First-principles data

According to HSE06+D3, Mg2In2Te2Se3 (C2) has a net magnetization of 0.00 μ_B/atom.

At the HSE06 level, CsTlOF2 (C2/m) shows a formation energy per atom of -1.78 eV/atom.